DFT results

r2SCAN+rVV10 predicts that CuSr$_{2}$O$_{2}$I (R$\bar{3}$m, no. 166) has a formation enthalpy of -2.16 eV/atom.
HSE06 predicts that SrSO$_{4}$ (Cmcm, no. 63) has a calculated min. direct gap of 8.15 eV.
r2SCAN+rVV10 predicts that Y5Bi3 (I4/mmm) has a mass density of 7.39 g/cm³, an energy relative to the most stable decomposition products of 33 meV atom⁻¹, a cohesive energy per atom of 4.53 eV/atom and a density of states at the Fermi energy of 0.49 per eV per atom.
r2SCAN gives ZnY$_{2}$Ge (Amm2, no. 38) a cell volume per atom of 23.3 Å³/atom.
r2SCAN gives Mn2Os (Pnma) a cell volume per atom of 13.6 Å³/atom.
HSE06 predicts that Li5TaS4Cl2 (Amm2) has a magnetic moment per atom of 0.00 μB per atom.
PBE predicts that IrSn$_{2}$NaS$_{6}$ (C2/m, no. 12) has a calculated band gap E$_{g}$ of 1.49 eV.
r2SCAN predicts that BeCdTe$_{2}$ (Pna2$_{1}$, no. 33) has a cell volume per atom of 28.2 Å³/atom.
PBE predicts that Cu3PSe4 (Pmn21) has a formation enthalpy of -0.15 eV/atom.
r2SCAN+rVV10 predicts that Se$_{8}$S$_{2}$Cl$_{4}$ (P1, no. 1) has a mass density of 3.51 g/cm³, an energy relative to the most stable decomposition products of 113 meV atom⁻¹ and a cohesive energy per atom of 2.44 eV/atom.
HSE06 gives Pb3(PF6)F5 (P1) a calculated band gap E$_{g}$ of 6.36 eV.
HSE06 predicts that Ta$_{2}$ThCsN$_{5}$ (P4/mmm, no. 123) has a calculated min. direct gap of 0.72 eV.
HSE06 predicts that Ba$_{2}$LiNaF$_{6}$ (P2$_{1}$/c, no. 14) has a calculated min. direct gap of 9.04 eV.
r2SCAN gives TiMnCa$_{2}$N$_{4}$ (R$\bar{3}$m, no. 166) (remark: the magnetic order is undecided) a largest local moment of 2.79 μB, a saturation magnetization of 0.39 T and an energy advantage of parallel spin alignment over the best alternative arrangement of 0.0 meV per magnetic atom.
r2SCAN+rVV10 predicts that Tm$_{2}$TeO$_{6}$ (R$\bar{3}$, no. 148) (non-spin-polarized) (remark: 4f levels left out) has a calculated band gap E$_{g}$ of 3.96 eV.
r2SCAN gives SrKCsI$_{4}$ (Imma, no. 74) a cell volume per atom of 55.9 Å³/atom.
r2SCAN predicts that NbLiN$_{2}$ (P$\bar{3}$m1, no. 164) has a cell volume per atom of 11.2 Å³/atom.
PBE predicts that TaTlCl$_{6}$ (P$\bar{3}$m1, no. 164) has a mass density of 2.46 g/cm³, an energy relative to the most stable decomposition products of 29 meV atom⁻¹ and a cohesive energy per atom of 3.67 eV/atom.
In the lab, LaN (Fm-3m) shows a formation enthalpy of -71 kcal/mol (298 K). BEEF-vdW predicts that rock-salt LaN (Fm$\bar{3}$m, no. 225) has a formation enthalpy of -1.29 eV/atom.
r2SCAN+rVV10 predicts that Ga$_{2}$PdS$_{4}$ (I4/m, no. 87) has a formation enthalpy of -0.69 eV/atom.
r2SCAN+D4 predicts that Rh$_{2}$TeBr$_{5}$ (P$\bar{1}$, no. 2) has a magnetic moment per atom of 0.00 μB per atom.
PBE gives monoclinic K$_{2}$TeI$_{6}$ (P2$_{1}$/c, no. 14) a mass density of 3.92 g/cm³, an energy relative to the most stable decomposition products of -25 meV atom⁻¹ and a cohesive energy per atom of 2.10 eV/atom.
r2SCAN+rVV10 predicts that CaIn2Te2I2 (P3m1) has a magnetic moment per atom of 0.00 μB per atom.
r2SCAN gives NbLiNa$_{2}$O$_{4}$ (P2$_{1}$, no. 4) a calculated band gap E$_{g}$ of 4.89 eV.
PBE predicts that Heusler AlHfPd$_{2}$ has a mass density of 10.44 g/cm³, an energy relative to the most stable decomposition products of -5 meV atom⁻¹, a cohesive energy per atom of 5.12 eV/atom and a density of states at the Fermi energy of 0.59 per eV per atom.
r2SCAN gives NiGdGe (Pnma, no. 62) a cell volume per atom of 18.0 Å³/atom.
r2SCAN+U gives ReMnCl$_{6}$ (R3, no. 146) a formation enthalpy of -1.13 eV/atom.
r2SCAN+U+rVV10 gives Mo$_{2}$OBr$_{4}$ (C2/m, no. 12) a formation enthalpy of -0.99 eV/atom.
In the lab, InMo3Se3 (P63/m) shows a band gap of 0 eV (a metal, no gap). HSE06 predicts that InMo3Se3 (P63/m) has a calculated band gap E$_{g}$ of 0.00 eV.
r2SCAN gives PdCuF$_{6}$ (P$\bar{1}$, no. 2) a mass density of 4.95 g/cm³, an energy relative to the most stable decomposition products of -51 meV atom⁻¹ and a cohesive energy per atom of 3.27 eV/atom.
PBE predicts that FeV$_{2}$B$_{7}$ (R$\bar{3}$m, no. 166) has a formation enthalpy of -0.50 eV/atom.
PBEsol predicts that Cs2Rb2KF5 (P42/m) has a magnetic moment per atom of 0.00 μB per atom.